Calculations on TaTiPN (I-4m2) with r2SCAN+rVV10 (remark: doubtful: it includes the strain energy of another functional's geometry) yield an enthalpy of mixing ΔH_mix from the P4/mmm end members TaTiN2 and TaTiP2 of 314.6 meV/atom.